Calculated properties

- Ba2SO (P-4m2): HSE06 calculated Eg 3.28 eV
- BaCu4As2 (R-3m), (10-10) face, 4.8 Å film: HSE06 calculated Eg 0.00 eV
- ScFe5 (P6/mmm): TASK calculated Eg 0.00 eV
- Ca2Y4HfTiP8 (C2/m): LAK calculated Eg 0.00 eV